orthorhombic HfGe$_{2}$SiO$_{8}$ (Cmmm, #65)
functional: MACE-MPA-0+D3(BJ) (machine-learned potential)
shear modulus (Hill average): 139.5 GPa
Young's modulus (Hill average): 349.8 GPa
Poisson's ratio (Hill average): 0.253
longitudinal speed of sound in a polycrystal: 7.882 km/s
transverse speed of sound in a polycrystal: 4.530 km/s
elastic Debye temperature: 700.8 K

orthorhombic SnSi$_{2}$Ge$_{3}$ (Imm2, #44), -3% uniaxial deformation along [010]
functional: GGA-PBEsol
energy relative to the unstrained cell: 8.644 meV/atom
uniaxial stress, positive in tension: -3.923 GPa

monoclinic tantalum ruthenium phosphide Ta$_{3}$Ru$_{3}$P$_{2}$ (Pm, #6)
functional: DFT-LDA
energy of formation: -0.4 eV/atom

Sn2HfTiO6 (I4mm), at 12 GPa
functional: RPBE
volume: 13 Å³/atom